HBiSe2O6 [Cc], atomically thin sheet, 3 layers / r²SCAN+D3(BJ) / hole effective mass (harmonic mean over directions): 2.026 m0
Ti3Al [I4/mmm], (100) surface, 7.9 Å film / LDA / E_vac − E_F: 4.16 eV
Hf2VC3 [P-3m1] / HSE / DOS within ~0.2 eV of E_F: 0.254 states/eV per atom
V4AuC3 [P63/mmc], point defect Ga_Au, 16.7% Ga / r²SCAN / DOS within ~0.4 eV of E_F: 0.575 states/eV per atom
La5Ga2Sn [I4/mcm], point defect La_Ga (q = 0), 32-atom cell, from the pure elements / HSE (remark: doubtful: it includes the strain energy of another functional's geometry) / ΔE_f: 1.87 eV
Ca2AuCuP2 [P-6m2], point defect Hg_Au, 1 in 4 / GGA-PBEsol / DOS within ~0.4 eV of E_F: 0.326 states/eV per atom
CdHg3Te4 [P-4m2] / HSE12s / computed largest spacing between adjacent energy levels near the Fermi level: 0.340 eV / computed E_LUMO − E_HOMO: 0.340 eV
Sr4YSe5 [I4/m], point defect Zr_Sr, 1 in 16 / r²SCAN+SOC (remark: doubtful: it includes the strain energy of another functional's geometry) / substitution energy: 2.85 eV
WRh3 [P63/mmc], point defect Ga_W, 25% Ga / optB88-vdW / DOS within ~0.4 eV of E_F: 0.774 states/eV per atom
Ta2Ir5RuSi4 [I4/mmm] / r²SCAN / polycrystalline shear modulus in the Voigt-Reuss-Hill approximation: 137.8 GPa / VRH-averaged elastic modulus E: 356.6 GPa / mixing energy relative to TaRu3Si2 and TaIr3Si2 in the P4/mmm structure: -75.21 meV atom⁻¹ / ν_H: 0.294 / longitudinal wave speed c_L in a polycrystal: 5.534 km/s / transverse acoustic velocity v_T in polycrystalline form: 2.987 km/s
CaLa2Pd [Pnma], (001) slab, 9.6 Å film / GGA-PBEsol / E_surf: 0.86 J/m²
Zn3AsPO8 [P1] / PBEsol+U / ⟨ε_∞⟩: 3.465 / direction-averaged n(0): 1.861
Be2Zn5Hg3Te10 [Pm] / r²SCAN / optical absorption threshold at 10 per micron: 2.212 eV / spectral reflectance at 589 nm: 31.14 % / refractive index at 589 nm: 3.470 / imaginary refractive index (589 nm): 0.421 / refractive index at 193 nm: 1.613 / imaginary refractive index (193 nm): 2.394
Sr2AuIn6 [P-3m1], Ag substituting for In, 1 in 36 / r²SCAN+rVV10 / DOS within ~0.4 eV of E_F: 0.476 states/eV per atom
Sc5Ge3 [P63/mcm], point defect Al_Ge, 1 in 12 / r²SCAN / DOS within ~0.4 eV of E_F: 0.589 states/eV per atom
Y5PtZn4 [P4/mmm], (101) slab, 13.8 Å film / r²SCAN / DOS within ~0.2 eV of E_F: 0.889 states/eV per atom